Relaxed structures from a DFT study of interstitial H at the (-111) twin boundary in monoclinic HfO2

They can include metastable forms and reference structures, such as a clean host or a free molecule. Learned potentials proposed many of the starting structures, and made any amorphous part.

A periodic cell (HHf120O240, charge -1), relaxed in r2SCAN:
361
Lattice="10.2331 -6.5272 0 9.9524 6.5272 0 3.0351 1.2752 31.4417" pbc="T T T"
O 1.643 0.707 0.03
O 8.363 0.709 0.028
O 15.094 0.708 0.022
O 13.232 3.804 0.249
O 10.016 -2.728 0.252
O 6.506 3.804 0.251
Hf 9.944 -4.939 0.515
O 6.259 -0.57 0.465
O 12.982 -0.57 0.455
Hf 6.428 1.588 0.518
Hf 13.154 1.589 0.511
O 9.484 5.955 0.454
Hf 8.267 -1.377 0.728
Hf 14.996 -1.377 0.718
Hf 11.489 5.149 0.731
Hf 5.053 -2.069 1.135
Hf 11.785 -2.068 1.139
Hf 8.277 4.466 1.137
O 6.975 -2.935 1.205
O 13.7 -2.941 1.199
Hf 3.255 1.548 1.249
Hf 9.975 1.551 1.238
Hf 16.714 1.557 1.227
O 10.19 3.592 1.211
O 3.471 -0.616 1.579
O 10.194 -0.612 1.572
O 16.928 -0.605 1.564
O 11.511 -4.09 1.823
O 7.992 2.443 1.82
O 14.723 2.439 1.804
O 8.736 -4.887 2.128
O 5.216 1.638 2.14
O 11.923 1.655 2.117
O 7.994 -0.951 2.785
O 14.718 -0.96 2.757
O 11.211 5.588 2.781
O 5.222 -1.791 3.168
O 11.944 -1.765 3.167
O 8.438 4.766 3.164
O 3.026 1.334 3.417
O 9.74 1.335 3.407
O 16.502 1.366 3.361
Hf 3.2 -0.858 3.704
Hf 9.928 -0.854 3.701
Hf 16.645 -0.828 3.683
O 9.784 -2.892 3.835
O 12.991 3.643 3.829
O 6.255 3.655 3.844
Hf 11.734 -3.807 3.987
Hf 8.205 2.727 3.978
Hf 14.941 2.701 3.969
Hf 8.489 -4.456 4.144
Hf 11.684 2.082 4.133
O 13.589 1.21 4.204
Hf 4.977 2.064 4.158
O 10.432 -5.341 4.299
O 6.922 1.181 4.299
Hf 6.735 -0.859 4.406
Hf 13.471 -0.817 4.388
Hf 9.954 5.681 4.406
O 6.976 -3.049 4.716
O 13.725 -3.03 4.699
O 10.175 3.493 4.711
O 4.748 0.012 4.896
O 11.475 0.043 4.906
O 18.202 0.046 4.915
O 15.365 -0.379 5.17
O 8.659 -0.735 5.289
O 11.877 5.791 5.288
O 11.549 -3.385 5.972
O 14.753 3.105 5.962
O 7.995 3.18 5.958
O 8.739 -4.178 6.33
H 15.741 -2.161 6.287
O 5.175 2.209 6.345
O 11.944 2.328 6.321
O 6.495 -1.102 6.545
O 13.26 -1.115 6.51
O 9.717 5.447 6.55
Hf 6.743 -3.306 6.861
Hf 13.511 -3.275 6.863
Hf 9.932 3.245 6.871
O 3.023 1.198 7.006
O 9.775 1.208 6.971
O 16.533 1.197 7.017
Hf 4.979 0.282 7.129
Hf 11.736 0.313 7.097
Hf 18.463 0.339 7.142
Hf 15.29 -0.47 7.238
Hf 1.74 -0.348 7.302
Hf 8.468 -0.337 7.302
O 3.67 -1.271 7.414
O 10.427 -1.234 7.412
Hf 13.45 3.22 7.543
Hf 6.642 3.306 7.496
Hf 10.249 -3.264 7.552
O 17.228 -1.191 7.659
O 13.698 1.017 7.839
O 10.472 -5.46 7.867
O 6.955 1.057 7.855
O 8.249 -2.355 8.074
O 11.453 4.154 8.074
O 14.872 -2.422 8.263
O 12.178 -3.166 8.446
O 8.65 3.333 8.43
O 15.395 3.347 8.438
O 4.786 0.722 9.123
O 11.525 0.725 9.1
O 18.27 0.815 9.138
O 1.982 -0.059 9.503
O 8.715 -0.052 9.491
O 15.434 -0.059 9.518
O 10 -3.485 9.701
O 6.487 3.023 9.711
O 13.215 3.027 9.683
Hf 13.467 0.824 9.977
Hf 20.176 0.845 10.021
Hf 6.723 0.855 9.991
O 6.534 -1.189 10.081
O 9.747 5.339 10.072
O 13.249 -1.187 10.154
Hf 11.698 4.443 10.25
Hf 8.478 -2.078 10.258
Hf 15.213 -2.088 10.29
Hf 11.972 -2.721 10.435
Hf 8.447 3.806 10.399
Hf 15.191 3.811 10.422
O 10.401 2.892 10.574
O 17.135 2.897 10.604
O 13.903 -3.646 10.657
Hf 3.522 0.848 10.71
Hf 16.971 0.847 10.697
Hf 10.264 0.851 10.695
O 10.431 -1.335 10.998
O 17.164 -1.332 11.004
O 13.652 5.181 10.994
O 11.733 -4.77 11.244
O 8.243 1.76 11.227
O 14.965 1.77 11.228
O 5.464 0.919 11.622
O 18.92 0.917 11.635
O 12.19 0.951 11.609
O 8.234 -1.618 12.263
O 14.965 -1.617 12.3
O 11.454 4.904 12.257
O 12.17 -2.436 12.6
O 8.676 4.09 12.577
O 15.405 4.094 12.58
O 3.254 0.614 12.836
O 9.988 0.619 12.827
O 16.709 0.62 12.832
O 9.974 -3.586 13.179
Hf 10.199 -1.542 13.158
Hf 16.928 -1.542 13.165
O 6.476 2.942 13.175
O 13.206 2.945 13.179
Hf 13.422 4.983 13.156
Hf 11.9 -4.456 13.273
Hf 8.4 2.071 13.253
Hf 15.127 2.071 13.258
Hf 5.186 1.384 13.667
Hf 11.916 1.385 13.661
Hf 18.638 1.385 13.673
Hf 7.019 -1.58 13.88
Hf 13.746 -1.582 13.895
O 7.196 0.582 13.947
O 13.922 0.583 13.948
Hf 10.24 4.944 13.876
O 20.651 0.58 13.959
O 13.675 -3.796 14.15
O 10.168 2.734 14.143
O 16.896 2.735 14.147
O 5.086 -0.703 14.37
O 11.811 -0.696 14.374
O 18.542 -0.703 14.372
O 8.928 -1.327 14.731
O 15.66 -1.326 14.747
O 12.151 5.193 14.727
O 5.335 2.229 15.534
O 12.06 2.23 15.531
O 18.789 2.234 15.537
O 11.592 -3.284 15.766
O 8.088 3.25 15.775
O 14.816 3.248 15.774
O 6.964 -1.936 16.076
O 13.691 -1.938 16.084
O 10.188 4.591 16.075
O 3.537 0.36 16.203
O 10.265 0.361 16.21
O 16.999 0.363 16.212
Hf 13.619 -4.094 16.354
Hf 10.113 2.435 16.352
Hf 16.841 2.437 16.356
Hf 5.007 -1.132 16.52
Hf 11.735 -1.13 16.522
Hf 18.465 -1.131 16.523
Hf 8.435 -0.541 16.728
Hf 15.166 -0.54 16.73
Hf 11.658 5.986 16.724
O 6.445 0.321 16.935
O 13.174 0.322 16.936
O 19.902 0.322 16.937
Hf 10.155 -4.137 17.016
Hf 6.65 2.391 17.016
Hf 13.376 2.39 17.014
O 9.875 -1.951 17.32
O 16.604 -1.951 17.325
O 13.098 4.577 17.32
O 12.071 -5.028 17.558
O 8.564 1.499 17.559
O 15.293 1.5 17.559
O 4.616 2.533 17.955
O 11.342 2.536 17.953
O 18.071 2.538 17.957
O 12.076 -1.698 18.501
O 8.573 4.829 18.501
O 15.3 4.829 18.499
O 8.145 -0.848 18.877
O 14.873 -0.847 18.88
O 11.369 5.68 18.876
O 10.343 -3.93 19.179
O 6.839 2.598 19.181
O 13.566 2.598 19.178
Hf 10.117 -1.742 19.448
Hf 16.846 -1.742 19.45
Hf 13.341 4.785 19.446
O 3.596 0.305 19.51
O 10.324 0.305 19.509
O 17.053 0.306 19.51
Hf 11.859 -5.345 19.691
Hf 8.354 1.183 19.691
Hf 15.082 1.184 19.692
Hf 4.864 1.865 19.885
Hf 11.592 1.866 19.884
Hf 18.32 1.866 19.885
O 13.137 -3.797 20.093
Hf 6.622 -1.759 20.102
Hf 13.351 -1.759 20.103
O 9.632 2.731 20.094
O 16.36 2.731 20.095
Hf 9.847 4.769 20.103
O 6.385 0.424 20.423
O 13.113 0.425 20.423
O 19.842 0.425 20.423
O 8.603 -2.642 20.658
O 15.332 -2.643 20.659
O 11.828 3.885 20.658
O 11.413 -1.814 21.017
O 18.143 -1.814 21.017
O 14.637 4.713 21.016
O 8.571 0.699 21.68
O 15.299 0.699 21.68
O 11.795 7.227 21.68
O 4.641 1.56 22.057
O 11.369 1.56 22.057
O 18.098 1.56 22.057
O 6.861 -1.543 22.269
O 13.589 -1.543 22.269
O 10.085 4.984 22.27
Hf 6.625 0.644 22.571
Hf 13.353 0.645 22.571
Hf 20.082 0.645 22.571
O 10.324 -3.841 22.654
O 6.82 2.686 22.653
O 13.548 2.686 22.653
Hf 8.368 -2.949 22.836
Hf 15.097 -2.949 22.836
Hf 11.592 3.579 22.835
Hf 11.621 -2.297 23.002
Hf 8.117 4.23 23.001
Hf 14.845 4.23 23.001
O 9.665 -1.405 23.186
O 16.394 -1.405 23.186
O 12.889 5.122 23.185
Hf 3.131 0.637 23.266
Hf 9.86 0.637 23.266
Hf 16.588 0.637 23.266
O 13.129 -3.702 23.57
O 9.624 2.824 23.569
O 16.353 2.825 23.569
O 5.116 -0.28 23.782
O 11.844 -0.279 23.782
O 18.573 -0.279 23.781
O 7.914 0.582 24.158
O 14.642 0.582 24.158
O 21.371 0.583 24.158
O 15.305 -3.431 24.822
O 11.8 3.096 24.822
O 18.529 3.097 24.822
O 11.386 -2.604 25.181
O 7.882 3.923 25.181
O 14.61 3.923 25.18
O 3.372 0.857 25.415
O 10.1 0.856 25.415
O 16.828 0.857 25.415
Hf 13.367 -3.487 25.734
O 6.853 -1.449 25.745
O 13.581 -1.45 25.745
Hf 9.862 3.04 25.734
Hf 16.591 3.04 25.734
O 10.078 5.078 25.744
Hf 11.621 -0.584 25.952
Hf 18.35 -0.584 25.95
Hf 14.845 5.943 25.952
Hf 8.131 0.098 26.146
Hf 14.859 0.099 26.144
Hf 11.355 6.626 26.145
O 6.161 0.975 26.329
O 12.889 0.976 26.328
O 19.618 0.976 26.329
Hf 9.872 -3.503 26.39
Hf 6.368 3.022 26.389
Hf 13.096 3.024 26.389
O 9.647 -1.316 26.661
O 16.375 -1.316 26.658
O 12.871 5.211 26.659
O 11.845 -4.398 26.961
O 8.341 2.128 26.962
O 15.069 2.129 26.96
O 14.643 -3.549 27.338
O 11.135 2.978 27.34
O 17.864 2.979 27.339
O 11.87 -1.253 27.884
O 18.6 -1.254 27.88
O 15.094 5.274 27.884
O 7.92 -0.218 28.281
O 14.648 -0.216 28.279
O 11.145 6.31 28.279
O 10.114 -3.295 28.518
O 6.612 3.232 28.517
O 13.338 3.233 28.516
Hf 9.836 -1.109 28.823
Hf 16.563 -1.109 28.818
Hf 13.06 5.419 28.822
O 3.311 0.96 28.906
O 10.038 0.96 28.909
O 16.767 0.96 28.905
Hf 8.049 1.822 29.11
Hf 14.775 1.822 29.109
Hf 21.508 1.823 29.11
Hf 4.75 2.415 29.316
Hf 11.477 2.414 29.317
Hf 18.205 2.412 29.316
Hf 13.102 -1.154 29.483
Hf 9.596 5.373 29.481
Hf 16.323 5.375 29.484
O 6.219 0.921 29.631
O 12.944 0.921 29.63
O 19.675 0.92 29.631
O 13.029 -3.308 29.758
O 9.519 3.218 29.765
O 16.248 3.218 29.764
O 8.398 -1.964 30.069
O 15.126 -1.967 30.06
O 11.62 4.56 30.063
O 17.881 -0.955 30.298
O 11.155 -0.949 30.306
O 14.375 5.579 30.305
O 7.557 2.603 31.114
O 14.278 2.608 31.103
O 21.024 2.606 31.103

A periodic cell (HHf120O240, charge -1), relaxed in r2SCAN:
361
Lattice="10.2331 -6.5272 0 9.9524 6.5272 0 3.0351 1.2752 31.4417" pbc="T T T"
O 1.638 0.703 0.028
O 8.368 0.697 0.026
O 15.094 0.704 0.03
O 10.012 -2.733 0.257
O 6.504 3.796 0.251
O 13.236 3.792 0.254
O 9.481 5.948 0.442
Hf 9.94 -4.943 0.524
O 6.258 -0.583 0.452
O 12.984 -0.581 0.454
Hf 6.434 1.582 0.505
Hf 13.161 1.58 0.52
Hf 8.264 -1.385 0.739
Hf 14.994 -1.384 0.734
Hf 11.494 5.143 0.728
Hf 5.053 -2.071 1.142
Hf 11.78 -2.071 1.147
Hf 8.28 4.456 1.128
O 6.974 -2.944 1.221
O 13.704 -2.942 1.225
Hf 3.252 1.543 1.235
Hf 9.981 1.542 1.242
Hf 16.71 1.544 1.244
O 10.206 3.586 1.221
O 3.471 -0.62 1.568
O 10.192 -0.618 1.573
O 16.925 -0.613 1.564
O 11.504 -4.09 1.823
O 8.01 2.436 1.8
O 14.727 2.433 1.82
O 8.726 -4.904 2.143
O 5.215 1.617 2.1
O 11.946 1.618 2.137
O 7.99 -0.95 2.791
O 14.716 -0.919 2.778
O 11.212 5.611 2.765
O 5.215 -1.77 3.172
O 11.937 -1.759 3.173
O 8.447 4.771 3.156
O 3.016 1.333 3.396
O 9.749 1.335 3.402
O 16.48 1.346 3.406
Hf 9.916 -0.851 3.705
Hf 3.209 -0.847 3.703
Hf 16.658 -0.848 3.69
O 6.277 3.646 3.744
O 9.779 -2.892 3.826
O 12.997 3.63 3.796
Hf 11.733 -3.805 4.001
Hf 8.207 2.721 3.966
Hf 14.941 2.716 3.978
Hf 4.967 2.088 4.111
Hf 11.702 2.078 4.143
Hf 8.482 -4.443 4.151
O 6.93 1.187 4.247
O 10.433 -5.339 4.328
O 13.646 1.19 4.319
Hf 13.457 -0.855 4.409
Hf 6.713 -0.824 4.423
Hf 9.957 5.683 4.379
O 6.965 -3.026 4.717
O 13.693 -3.023 4.689
O 10.18 3.485 4.699
O 4.746 0.059 4.882
O 11.465 0.052 4.91
O 18.198 0.06 4.898
O 8.655 -0.724 5.3
O 15.394 -0.722 5.277
O 11.862 5.712 5.262
O 11.53 -3.333 5.97
O 8.002 3.166 5.954
O 14.737 3.18 5.963
O 5.308 2.422 6.137
O 8.727 -4.154 6.327
O 11.931 2.355 6.326
O 13.225 -1.057 6.545
O 9.708 5.46 6.534
O 6.482 -1.017 6.561
O 2.952 1.192 6.741
Hf 9.931 3.264 6.848
Hf 13.538 -3.305 6.904
Hf 6.73 -3.22 6.857
O 9.753 1.234 6.988
O 16.51 1.271 6.986
Hf 11.712 0.337 7.098
Hf 18.44 0.349 7.098
Hf 4.89 0.47 7.163
Hf 1.716 -0.339 7.258
Hf 8.443 -0.312 7.304
Hf 15.2 -0.281 7.272
O 3.647 -1.197 7.383
O 10.405 -1.208 7.429
O 17.156 -1.198 7.394
Hf 10.248 -3.245 7.529
Hf 6.668 3.275 7.537
Hf 13.437 3.307 7.539
O 10.463 -5.447 7.85
O 6.92 1.116 7.89
O 13.685 1.102 7.855
O 8.236 -2.328 8.08
O 15.004 -2.209 8.056
H 4.439 2.162 8.113
O 11.441 4.178 8.07
O 12.185 -3.179 8.443
O 8.631 3.386 8.428
O 15.379 3.422 8.438
O 11.521 0.735 9.111
O 18.255 0.736 9.112
O 4.815 0.379 9.23
O 1.978 -0.046 9.485
O 8.705 -0.043 9.494
O 15.432 -0.011 9.504
O 10.004 -3.492 9.689
O 6.455 3.03 9.701
O 13.204 3.05 9.684
Hf 6.709 0.817 10.012
Hf 20.178 0.846 9.994
Hf 13.445 0.859 9.994
O 13.258 -1.181 10.101
O 9.748 5.341 10.101
Hf 15.203 -2.064 10.242
O 6.591 -1.21 10.197
Hf 8.496 -2.082 10.267
Hf 11.691 4.456 10.257
Hf 11.975 -2.726 10.422
Hf 8.446 3.807 10.413
Hf 15.191 3.826 10.432
O 13.925 -3.654 10.556
O 10.396 2.892 10.566
O 17.141 2.884 10.571
Hf 3.535 0.828 10.717
Hf 10.252 0.854 10.699
Hf 16.98 0.858 10.696
O 10.439 -1.335 10.994
O 17.154 -1.334 10.983
O 13.631 5.161 11.039
O 11.742 -4.766 11.236
O 8.236 1.766 11.234
O 14.958 1.791 11.233
O 18.921 0.94 11.619
O 5.462 0.96 11.643
O 12.186 0.951 11.615
O 8.257 -1.655 12.283
O 14.964 -1.638 12.26
O 11.444 4.887 12.272
O 12.188 -2.443 12.58
O 8.669 4.09 12.577
O 15.41 4.089 12.596
O 3.252 0.605 12.836
O 9.986 0.612 12.828
O 16.709 0.616 12.822
O 9.99 -3.591 13.189
Hf 10.205 -1.551 13.162
Hf 16.925 -1.547 13.152
O 6.48 2.941 13.201
O 13.205 2.936 13.195
Hf 13.418 4.971 13.173
Hf 11.903 -4.465 13.264
Hf 8.395 2.069 13.261
Hf 15.127 2.069 13.265
Hf 5.184 1.377 13.683
Hf 11.913 1.378 13.672
Hf 18.643 1.379 13.669
Hf 7.026 -1.588 13.889
Hf 13.751 -1.588 13.882
O 7.198 0.57 13.945
O 13.921 0.571 13.935
O 20.649 0.572 13.946
Hf 10.235 4.939 13.885
O 13.673 -3.803 14.15
O 10.164 2.728 14.148
O 16.901 2.723 14.151
O 5.086 -0.708 14.378
O 11.817 -0.708 14.372
O 18.537 -0.707 14.37
O 8.937 -1.333 14.739
O 15.658 -1.328 14.728
O 12.143 5.196 14.739
O 5.334 2.231 15.543
O 12.06 2.225 15.536
O 18.793 2.224 15.537
O 11.595 -3.284 15.779
O 8.089 3.242 15.782
O 14.817 3.239 15.772
O 6.967 -1.943 16.078
O 13.696 -1.942 16.077
O 10.186 4.583 16.083
O 3.54 0.356 16.21
O 10.271 0.355 16.212
O 16.996 0.354 16.211
Hf 13.619 -4.097 16.361
Hf 10.113 2.429 16.359
Hf 16.844 2.427 16.358
Hf 5.01 -1.137 16.526
Hf 11.738 -1.139 16.524
Hf 18.465 -1.139 16.526
Hf 8.439 -0.547 16.733
Hf 15.166 -0.547 16.732
Hf 11.659 5.98 16.732
O 6.448 0.316 16.936
O 13.177 0.316 16.933
O 19.904 0.315 16.936
Hf 10.155 -4.144 17.02
Hf 6.652 2.385 17.024
Hf 13.379 2.384 17.018
O 9.877 -1.957 17.326
O 16.603 -1.957 17.325
O 13.101 4.57 17.324
O 12.07 -5.035 17.562
O 8.567 1.492 17.563
O 15.294 1.493 17.561
O 4.614 2.53 17.961
O 11.345 2.529 17.958
O 18.073 2.528 17.958
O 12.08 -1.703 18.502
O 8.572 4.825 18.504
O 15.303 4.823 18.503
O 8.146 -0.853 18.881
O 14.874 -0.852 18.88
O 11.37 5.673 18.881
O 10.344 -3.936 19.183
O 6.84 2.592 19.184
O 13.568 2.591 19.181
Hf 10.119 -1.748 19.453
Hf 16.847 -1.747 19.453
O 3.597 0.299 19.513
O 10.326 0.299 19.514
O 17.054 0.3 19.513
Hf 13.343 4.779 19.452
Hf 11.86 -5.35 19.697
Hf 8.356 1.176 19.697
Hf 15.084 1.177 19.696
Hf 4.865 1.859 19.892
Hf 11.594 1.86 19.89
Hf 18.322 1.86 19.89
O 13.137 -3.802 20.098
Hf 6.624 -1.765 20.108
Hf 13.353 -1.765 20.108
O 9.634 2.725 20.097
O 16.362 2.725 20.097
Hf 9.848 4.763 20.108
O 6.386 0.419 20.427
O 13.115 0.419 20.427
O 19.843 0.419 20.427
O 8.605 -2.648 20.661
O 15.333 -2.647 20.661
O 11.829 3.879 20.661
O 11.415 -1.821 21.02
O 7.91 4.707 21.02
O 14.639 4.706 21.019
O 8.573 0.693 21.684
O 15.301 0.694 21.683
O 11.796 7.22 21.684
O 4.642 1.555 22.06
O 11.37 1.555 22.06
O 18.099 1.555 22.06
O 6.862 -1.549 22.273
O 13.591 -1.549 22.273
O 10.086 4.978 22.272
Hf 6.627 0.639 22.576
Hf 13.355 0.639 22.576
Hf 20.084 0.639 22.576
O 10.326 -3.847 22.657
O 6.821 2.681 22.656
O 13.55 2.68 22.656
Hf 8.37 -2.955 22.841
Hf 15.098 -2.954 22.84
Hf 11.594 3.573 22.84
Hf 11.623 -2.303 23.006
Hf 8.118 4.224 23.006
Hf 14.847 4.224 23.006
O 9.667 -1.411 23.188
O 16.395 -1.411 23.188
O 12.891 5.116 23.188
Hf 3.133 0.631 23.271
Hf 9.862 0.631 23.271
Hf 16.59 0.631 23.271
O 13.13 -3.708 23.572
O 9.626 2.819 23.573
O 16.354 2.819 23.573
O 5.117 -0.285 23.785
O 11.846 -0.285 23.785
O 18.574 -0.285 23.785
O 7.916 0.576 24.162
O 14.644 0.576 24.162
O 21.372 0.576 24.162
O 15.305 -3.438 24.824
O 11.802 3.09 24.825
O 18.53 3.09 24.826
O 11.387 -2.61 25.184
O 7.883 3.918 25.183
O 14.612 3.918 25.183
O 3.373 0.851 25.419
O 10.102 0.85 25.418
O 16.83 0.851 25.419
Hf 13.368 -3.493 25.739
O 6.855 -1.455 25.747
O 13.583 -1.455 25.748
Hf 9.864 3.034 25.739
Hf 16.593 3.034 25.739
O 10.078 5.072 25.749
Hf 11.623 -0.59 25.958
Hf 18.351 -0.59 25.956
Hf 14.847 5.937 25.957
Hf 8.133 0.092 26.15
Hf 14.861 0.092 26.15
Hf 11.356 6.62 26.151
O 6.162 0.97 26.332
O 12.89 0.97 26.332
O 19.619 0.97 26.332
Hf 9.874 -3.51 26.395
Hf 6.369 3.017 26.392
Hf 13.098 3.018 26.394
O 9.649 -1.322 26.664
O 16.376 -1.322 26.661
O 12.871 5.205 26.663
O 11.846 -4.404 26.966
O 8.342 2.122 26.961
O 15.07 2.123 26.965
O 14.642 -3.554 27.34
O 11.139 2.973 27.341
O 17.867 2.974 27.343
O 11.873 -1.26 27.888
O 18.599 -1.258 27.887
O 15.097 5.264 27.885
O 7.922 -0.224 28.283
O 14.651 -0.224 28.283
O 11.144 6.303 28.284
O 10.117 -3.301 28.522
O 6.611 3.226 28.517
O 13.34 3.227 28.521
Hf 9.839 -1.114 28.828
Hf 16.564 -1.115 28.825
Hf 13.06 5.412 28.826
O 3.313 0.953 28.905
O 10.041 0.954 28.906
O 16.769 0.954 28.907
Hf 8.049 1.816 29.111
Hf 14.78 1.816 29.114
Hf 21.509 1.817 29.118
Hf 4.75 2.407 29.319
Hf 11.48 2.405 29.32
Hf 18.208 2.407 29.322
Hf 13.102 -1.16 29.49
Hf 9.596 5.37 29.488
Hf 16.326 5.366 29.486
O 6.216 0.912 29.629
O 12.95 0.914 29.632
O 19.678 0.916 29.639
O 13.027 -3.316 29.767
O 9.524 3.214 29.758
O 16.251 3.211 29.765
O 8.399 -1.973 30.068
O 15.127 -1.974 30.067
O 11.623 4.559 30.075
O 11.155 -0.955 30.31
O 17.88 -0.954 30.308
O 14.379 5.569 30.305
O 7.554 2.601 31.095
O 14.287 2.603 31.111
O 21.016 2.609 31.115
